DFT results

When the reaction cyclo[C(CCH)CHCH(O)CHCH]* → cyclo[C(CC)CHCH(O)CHCH]* + H* on Ru(10-11) is calculated with harmonic transition-state theory on r2SCAN+rVV10//rev-vdW-DF2 (remark: the same calculation in rev-vdW-DF2 missed its lab check on barriers), the log10(kf/s⁻¹) at 200 °C is 6.7, the log10(kf/s⁻¹) at 300 °C is 7.8, the log10(kf/s⁻¹) at 400 °C is 8.6 and the log10 of the reverse reaction rate per site in s⁻¹ at unit coverages and 300 °C is 5.4.
When Ta(CH3O)(NH3)* → Ta(CH3OH)(NH2)* on the N-terminated ε-TaN(10-11) surface is calculated with harmonic transition-state theory on optB88-vdW//rev-vdW-DF2 (remark: the same calculation in rev-vdW-DF2 missed its lab check on barriers), the log10(kf/s⁻¹) at 200 °C is 0.5, the log10(kf/s⁻¹) at 300 °C is 2.5, the log10(kf/s⁻¹) at 400 °C is 3.9 and the log10 of the reverse rate coefficient in s⁻¹ at 300 °C is 8.5.
We ran harmonic transition-state theory on optB88-vdW//rev-vdW-DF2 on C2H4(ads) → CH2CH(ads) + H(ads) on Si-terminated tetragonal MoSi2(112) (remark: the same calculation in rev-vdW-DF2 missed its lab check on barriers; the surface itself rearranges) and found that its log10(kf/s⁻¹) at 200 °C is 1.0, its log10(kf/s⁻¹) at 300 °C is 3.1, its log10(kf/s⁻¹) at 400 °C is 4.5, its log10 of the reverse reaction rate per site in s⁻¹ at unit coverages and 300 °C is 1.9 and its log₁₀ of the surface reaction probability per collision from the gas phase at 300 °C is -3.2.
When SiOC(CF3)(CHC(CF3)(O))* → hfac* + Si* on the Cu(111) surface (hfac: hexafluoroacetylacetonate) is calculated with harmonic transition-state theory on rev-vdW-DF2 (remark: this method missed its lab check on barriers; only an estimate, as no saddle converged), the log10(kf/s⁻¹) at 200 °C is 9.1, the log10(kf/s⁻¹) at 300 °C is 9.9, the log10(kf/s⁻¹) at 400 °C is 10.5 and the log10 of the reverse reaction rate per site in s⁻¹ at unit coverages and 300 °C is 12.5.
We ran harmonic transition-state theory on optB88-vdW//rev-vdW-DF2 on the elementary step Co(CH2CHCH2)(CO)* → Co(CO)* + CH2CHCH2* on CoSi(100) with mixed Co/Si termination (remark: the same calculation in rev-vdW-DF2 missed its lab check on barriers; the saddle has no imaginary mode on a rigid slab) and found that its log10(kf/s⁻¹) at 200 °C is 3.7, its log10(kf/s⁻¹) at 300 °C is 5.4, its log10(kf/s⁻¹) at 400 °C is 6.7 and its log10 of the reverse reaction rate per site in s⁻¹ at unit coverages and 300 °C is 7.8.
We ran harmonic transition-state theory on RPBE//rev-vdW-DF2 on CHCO(ads) → CHC(ads) + O(ads) on the Rh(111) surface and found that its log10(kf/s⁻¹) at 200 °C is -10.0, its log10(kf/s⁻¹) at 300 °C is -6.1, its log10(kf/s⁻¹) at 400 °C is -3.3 and its log10 of the reverse reaction rate per site in s⁻¹ at unit coverages and 300 °C is -0.9.
When the reaction C2H5* → C2H4* + H* on Si-terminated NiSi2(111) is calculated with harmonic transition-state theory on rev-vdW-DF2 (remark: this method missed its lab check on barriers), the log10(kf/s⁻¹) at 200 °C is -4.1, the log10(kf/s⁻¹) at 300 °C is -1.1, the log10(kf/s⁻¹) at 400 °C is 1.1 and the log10 of the reverse reaction rate per site in s⁻¹ at unit coverages and 300 °C is 3.7.
We ran harmonic transition-state theory on r2SCAN+rVV10//rev-vdW-DF2 on the reaction Ti(N(CH3)2)4* + H* → Ti(N(CH3)2)3* + HN(CH3)2* on Si-terminated C49-TiSi2(021) (axes a < c < b) (remark: the same calculation in rev-vdW-DF2 missed its lab check on barriers; the saddle is only one stage's, and another may be higher; DFT didn't follow the whole path) and found that its lg(kf/s⁻¹) at 200 °C, site-normalised, unit coverages is 2.7, its lg(kf/s⁻¹) at 300 °C, site-normalised, unit coverages is 4.8, its lg(kf/s⁻¹) at 400 °C, site-normalised, unit coverages is 6.2 and its log10 of the reverse reaction rate per site in s⁻¹ at unit coverages and 300 °C is -1.2.
When the reaction Rh(Me-amd)(CO)* → Rh(Me-amd)* + CO* on Al/Rh-terminated RhAl(110) (Me-amd: N,N'-dimethylacetamidinate) is calculated with harmonic transition-state theory on RPBE//rev-vdW-DF2, the log10(kf/s⁻¹) at 200 °C is 4.5, the log10(kf/s⁻¹) at 300 °C is 6.0, the log10(kf/s⁻¹) at 400 °C is 7.1 and the log10 of the reverse reaction rate per site in s⁻¹ at unit coverages and 300 °C is 9.3.
We ran harmonic transition-state theory on optB88-vdW//rev-vdW-DF2 on breakdown of SiBr2(CH3)2 already adsorbed on molybdenum (110) into SiBr2CH3* and CH3* (remark: the same calculation in rev-vdW-DF2 missed its lab check on barriers; the path may rise further; only an estimate, as no saddle converged; further bonds break past the saddle) and found that its log10(kf/s⁻¹) at 200 °C is 10.8, its log10(kf/s⁻¹) at 300 °C is 11.1, its log10(kf/s⁻¹) at 400 °C is 11.3, its log10 of the reverse reaction rate per site in s⁻¹ at unit coverages and 300 °C is 9.5 and its log₁₀ of the surface reaction probability per collision from the gas phase at 300 °C is 0.0.
We ran harmonic transition-state theory on RPBE//rev-vdW-DF2 on the reaction Al(CH3CH(CH2)CH3)2(EtCp)* → Al(CH3CH(CH2)CH3)(EtCp)* + CH3CH(CH2)CH3* on Al-terminated RuAl(100) and found that its log10(kf/s⁻¹) at 200 °C is 4.9, its log10(kf/s⁻¹) at 300 °C is 6.1, its log10(kf/s⁻¹) at 400 °C is 6.9, its log10 of the reverse reaction rate per site in s⁻¹ at unit coverages and 300 °C is 5.0 and its log₁₀ of the surface reaction probability per collision from the gas phase at 300 °C is -14.6.
We ran harmonic transition-state theory on optB88-vdW//rev-vdW-DF2 on the reaction Al(CH3CH(CH2)CH3)2(CH3O)* → Al(CH3CH(CH2)CH3)(CH3O)* + CH3CH(CH2)CH3* on Al-terminated Al3Ta(110) (remark: the same calculation in rev-vdW-DF2 missed its lab check on barriers; a bond is so stretched that an adsorbate may be little more than its pieces; the path may not begin at the reactant's pose) and found that its log10(kf/s⁻¹) at 200 °C is 10.1, its log10(kf/s⁻¹) at 300 °C is 10.4 and its log10(kf/s⁻¹) at 400 °C is 10.6.
We ran harmonic transition-state theory on r2SCAN+rVV10//rev-vdW-DF2 on the reaction SiBr4* → SiBr3* + Br* on Si-terminated tetragonal WSi2(112) (remark: the same calculation in rev-vdW-DF2 missed its lab check on barriers) and found that its log10(kf/s⁻¹) at 200 °C is 8.5, its log10(kf/s⁻¹) at 300 °C is 9.4, its log10(kf/s⁻¹) at 400 °C is 10.0, its log10 of the reverse reaction rate per site in s⁻¹ at unit coverages and 300 °C is -7.1 and its log₁₀ of the surface reaction probability per collision from the gas phase at 300 °C is -2.9.
We ran harmonic transition-state theory on RPBE//rev-vdW-DF2 on the elementary step SiH3CH2CHCH2* → CH2CHCH2* + SiH3* on NiSi(111) with mixed Ni/Si termination (remark: a much lower path may exist) and found that its log10(kf/s⁻¹) at 200 °C is -2.5, its log10(kf/s⁻¹) at 300 °C is 0.4, its log10(kf/s⁻¹) at 400 °C is 2.3, its log10 of the reverse reaction rate per site in s⁻¹ at unit coverages and 300 °C is -7.7 and its log₁₀ of the surface reaction probability per collision from the gas phase at 300 °C is -12.2.
We ran harmonic transition-state theory on optB88-vdW//rev-vdW-DF2 on the reaction H2* → 2 H* on Ir(111) precovered with 16.5 Si per nm² (1.03 nm² cell) (remark: the same calculation in rev-vdW-DF2 missed its lab check on clean surfaces' barriers; the surface itself rearranges; the layer has a lower arrangement that the search missed; the layer is metastable) and found that its log10(kf/s⁻¹) at 200 °C is 2.4, its log10(kf/s⁻¹) at 300 °C is 3.7 and its log10(kf/s⁻¹) at 400 °C is 4.5.
We ran harmonic transition-state theory on RPBE//rev-vdW-DF2 on the elementary step CHCHC* + * → CHC* + CH* on Si-terminated TaSi2(10-12) (remark: the surface itself rearranges; a much lower path may exist) and found that its log10(kf/s⁻¹) at 200 °C is -5.3, its log10(kf/s⁻¹) at 300 °C is -2.1 and its log10(kf/s⁻¹) at 400 °C is 0.2.
When the fragmentation of surface-bound Mo(cyclo[CCHCHCHCHCH]) into Mo and cyclo[CCHCHCHCHCH] adsorbates on silicon-terminated Mo3Si(110) is calculated with harmonic transition-state theory on rev-vdW-DF2 (remark: this method missed its lab check on barriers; no saddle was found on the path), the log10(kf/s⁻¹) at 200 °C is -2.1, the log10(kf/s⁻¹) at 300 °C is 0.9, the log10(kf/s⁻¹) at 400 °C is 3.1 and the log10 of the reverse reaction rate per site in s⁻¹ at unit coverages and 300 °C is 12.9.
When the reaction NiO(dmap)* → Ni(dmap)* + O* on Ni(111) (dmap: 1-dimethylamino-2-propoxide) is calculated with harmonic transition-state theory on r2SCAN+rVV10//rev-vdW-DF2 (remark: the same calculation in rev-vdW-DF2 missed its lab check on barriers), the log10(kf/s⁻¹) at 200 °C is 9.0, the log10(kf/s⁻¹) at 300 °C is 9.6, the log10(kf/s⁻¹) at 400 °C is 10.1 and the log10 of the reverse reaction rate per site in s⁻¹ at unit coverages and 300 °C is 11.7.
We ran harmonic transition-state theory on r2SCAN+rVV10//rev-vdW-DF2 on the surface reaction SiClN(CH3)2* → SiN(CH3)2* + Cl* on the Ni-terminated δ-Ni2Si(100) surface (axes b < a < c) (remark: the same calculation in rev-vdW-DF2 missed its lab check on barriers) and found that its log10(kf/s⁻¹) at 200 °C is 9.5, its log10(kf/s⁻¹) at 300 °C is 10.2, its log10(kf/s⁻¹) at 400 °C is 10.8 and its log10 of the reverse reaction rate per site in s⁻¹ at unit coverages and 300 °C is 9.9.
When the reaction of adsorbed Mo(NH)(OH) to form adsorbed Mo(H2O)N at the molybdenum/nitrogen-terminated (001) face of beta-phase Mo2N is calculated with harmonic transition-state theory on rev-vdW-DF2 (remark: this method missed its lab check on barriers), the log10(kf/s⁻¹) at 200 °C is -9.7, the log10(kf/s⁻¹) at 300 °C is -5.7, the log10(kf/s⁻¹) at 400 °C is -2.8 and the log10 of the reverse rate coefficient in s⁻¹ at 300 °C is 6.5.
When the reaction AlCpCl2* → AlCl2* + (Cp)* on Al/Ni-terminated NiAl(110) is calculated with harmonic transition-state theory on rev-vdW-DF2 (remark: this method missed its lab check on barriers), the log10(kf/s⁻¹) at 200 °C is 9.6, the log10(kf/s⁻¹) at 300 °C is 10.0, the log10(kf/s⁻¹) at 400 °C is 10.2, the log10 of the reverse reaction rate per site in s⁻¹ at unit coverages and 300 °C is 10.0 and the log₁₀ of the surface reaction probability per collision from the gas phase at 300 °C is 0.0.
We ran harmonic transition-state theory on rev-vdW-DF2 on the formation of HCl* and H* from H2* and Cl* on the Si-terminated PtSi (011) facet in the b < a < c cell setting (remark: this method missed its lab check on barriers) and found that its lg(kf/s⁻¹) at 200 °C, site-normalised, unit coverages is -1.6, its lg(kf/s⁻¹) at 300 °C, site-normalised, unit coverages is 0.4, its lg(kf/s⁻¹) at 400 °C, site-normalised, unit coverages is 1.7 and its log10 of the reverse reaction rate per site in s⁻¹ at unit coverages and 300 °C is 8.5.
When CH3CH2CHC(ads) → CH3CHCHC(ads) + H(ads) on the Co(0001) surface is calculated with harmonic transition-state theory on rev-vdW-DF2 (remark: this method missed its lab check on barriers), the log10(kf/s⁻¹) at 200 °C is 5.5, the log10(kf/s⁻¹) at 300 °C is 6.8, the log10(kf/s⁻¹) at 400 °C is 7.7 and the log10 of the reverse reaction rate per site in s⁻¹ at unit coverages and 300 °C is 6.1.
We ran harmonic transition-state theory on r2SCAN+rVV10//rev-vdW-DF2 on the surface dissociation step AlH(CH3)2* + * → Al(CH3)2* + H* on Al/Co-terminated CoAl(110) (remark: the same calculation in rev-vdW-DF2 missed its lab check on barriers; it probably has a faster way to split; the slab's lower magnetic state isn't used) and found that its log10(kf/s⁻¹) at 200 °C is 13.0, its log10(kf/s⁻¹) at 300 °C is 13.1, its log10(kf/s⁻¹) at 400 °C is 13.1, its log10 of the reverse reaction rate per site in s⁻¹ at unit coverages and 300 °C is 12.7 and its log₁₀ of the surface reaction probability per collision from the gas phase at 300 °C is 0.0.
We ran harmonic transition-state theory on RPBE//rev-vdW-DF2 on the reaction AlCl2I* → AlClI* + Cl* on Al-terminated Al3Ti(110) and found that its log10(kf/s⁻¹) at 200 °C is 10.7, its log10(kf/s⁻¹) at 300 °C is 11.1, its log10(kf/s⁻¹) at 400 °C is 11.3, its log10 of the reverse reaction rate per site in s⁻¹ at unit coverages and 300 °C is 11.2 and its log₁₀ of the surface reaction probability per collision from the gas phase at 300 °C is 0.0.
We ran harmonic transition-state theory on rev-vdW-DF2 on dissociation of adsorbed CH3CC into adsorbed CH2CC and an adsorbed H atom on Si-terminated IrSi(011) (axes b < a < c) (remark: this method missed its lab check on barriers) and found that its log10(kf/s⁻¹) at 200 °C is 1.3, its log10(kf/s⁻¹) at 300 °C is 3.3, its log10(kf/s⁻¹) at 400 °C is 4.7 and its log10 of the reverse reaction rate per site in s⁻¹ at unit coverages and 300 °C is 7.2.
When the surface dissociation step Hf(NH)I2* + * → HfNI2* + H* on Hf/N-terminated HfN(100) is calculated with harmonic transition-state theory on r2SCAN+rVV10//rev-vdW-DF2 (remark: the same calculation in rev-vdW-DF2 missed its lab check on barriers; the program warned about an electronic state; the barrier may be too low, as DFT didn't follow the whole path), the log10(kf/s⁻¹) at 200 °C is 3.1, the log10(kf/s⁻¹) at 300 °C is 4.8, the log10(kf/s⁻¹) at 400 °C is 6.0 and the log10 of the reverse reaction rate per site in s⁻¹ at unit coverages and 300 °C is 3.9.
When CH3C(C)CH3(ads) → CH3C(C)CH2(ads) + H(ads) on the W(110) surface is calculated with harmonic transition-state theory on optB88-vdW//rev-vdW-DF2 (remark: the same calculation in rev-vdW-DF2 missed its lab check on barriers), the log10(kf/s⁻¹) at 200 °C is 7.6, the log10(kf/s⁻¹) at 300 °C is 8.5, the log10(kf/s⁻¹) at 400 °C is 9.1 and the log10 of the reverse reaction rate per site in s⁻¹ at unit coverages and 300 °C is 3.2.
When the reaction SiI2* → SiI* + I* on Si-terminated TiSi(210) (axes b < c < a) is calculated with harmonic transition-state theory on RPBE//rev-vdW-DF2 (remark: a bond is so stretched that an adsorbate may be little more than its pieces), the log10(kf/s⁻¹) at 200 °C is 12.1, the log10(kf/s⁻¹) at 300 °C is 12.2 and the log10(kf/s⁻¹) at 400 °C is 12.2.
We ran harmonic transition-state theory on RPBE//rev-vdW-DF2 on surface decomposition of SiH3F* to SiH2F* + H* on the Si termination of CoSi2(111) and found that its log10(kf/s⁻¹) at 200 °C is 5.9, its log10(kf/s⁻¹) at 300 °C is 6.9, its log10(kf/s⁻¹) at 400 °C is 7.5, its log10 of the reverse reaction rate per site in s⁻¹ at unit coverages and 300 °C is 1.0 and its log₁₀ of the surface reaction probability per collision from the gas phase at 300 °C is -8.9.
We ran harmonic transition-state theory on r2SCAN+rVV10//rev-vdW-DF2 on the reaction CH3CH* → CH3C* + H* on Ru/Si-terminated CsCl-type RuSi(110) (remark: the same calculation in rev-vdW-DF2 missed its lab check on barriers) and found that its log10(kf/s⁻¹) at 200 °C is 11.6, its log10(kf/s⁻¹) at 300 °C is 11.9, its log10(kf/s⁻¹) at 400 °C is 12.1 and its log10 of the reverse reaction rate per site in s⁻¹ at unit coverages and 300 °C is 9.7.